Simulation summary

compound  case  theory  remark  reaction energy (each species adsorbed separately) [eV]
Mo(C6H6)(CO)3 + O → Mo(C6H6)(CO)2 + CO2 reaction with all species adsorbed on Mo(110)  -  RPBE//rev-vdW-DF2  this method puts whole depositions too far uphill  1.19
the reaction Ru(CH3C(O)CHC(CH2)O)(acac)(CO)2* → Ru(acac)(CO)2* + CH3C(O)CHC(CH2)O* on Ru(10-15)  acac: acetylacetonate  optB88-vdW//rev-vdW-DF2  this method puts whole depositions too far uphill  -1.05